gaseous Mg(iPr)2, name: diisopropylmagnesium; ωB97M-V//ωB97X-D3(BJ) (remark: not checked against measurements); IP_vert: 7.59 eV; adiabatic ionization energy (AIE): 7.13 eV; adiabatic electron affinity (EA_a): 0.17 eV; vertical detachment energy of the anion: 0.61 eV
gaseous MnOCl, name: chlorooxomanganese; r²SCAN-D4//ωB97X-D3(BJ) (remark: not checked against measurements; this method's vertical and adiabatic electronic energies are in an impossible order, so at least one is poor); IP_vert: 10.01 eV
gaseous SeH(hmds), name: (bis(trimethylsilyl)amido)hydridoselenium; ωB97M-V//ωB97X-D3(BJ) (remark: not checked against measurements); IP_vert: 8.61 eV; adiabatic ionization energy (AIE): 7.36 eV; adiabatic electron affinity (EA_a): 0.81 eV
gaseous Ti(OMe)4(OMe2), name: (dimethyl ether)tetramethoxotitanium; ωB97M-V//ωB97X-D3(BJ) (remark: not checked against measurements); IP_vert: 9.30 eV; adiabatic ionization energy (AIE): 8.14 eV; adiabatic electron affinity (EA_a): 0.51 eV; vertical detachment energy of the anion: 1.25 eV
gaseous SiF3(hmds), name: (bis(trimethylsilyl)amino)trifluorosilane; ωB97M-V//ωB97X-D3(BJ) (remark: not checked against measurements); IP_vert: 9.60 eV; adiabatic ionization energy (AIE): 9.02 eV
gaseous Mo(NCMe)2, name: bis(acetonitrile)molybdenum; PBE0-D3(BJ)//ωB97X-D3(BJ) (remark: not checked against measurements); IP_vert: 7.56 eV; first adiabatic ionization energy (cation relaxes to a rearranged structure): 5.32 eV; vertical electron affinity (VEA): 0.70 eV; vertical detachment energy of the anion: 1.86 eV
gaseous TiCl3(hmds), name: (bis(trimethylsilyl)amido)trichlorotitanium; r²SCAN-D4//ωB97X-D3(BJ) (remark: not checked against measurements); IP_vert: 8.88 eV; adiabatic ionization energy (AIE): 8.50 eV; vertical electron affinity (VEA): 1.29 eV; adiabatic electron affinity (EA_a): 2.05 eV; vertical detachment energy of the anion: 2.46 eV
gaseous AsH(NEtMe)2, name: bis(ethylmethylamino)arsine; B2GP-PLYP-D3(BJ)//ωB97X-D3(BJ) (remark: not checked against measurements); IP_vert: 7.57 eV; adiabatic ionization energy (AIE): 7.22 eV